Ti2NbCN2 (I4mm, tetragonal)
functional: GGA-PBEsol
bulk modulus: 297 GPa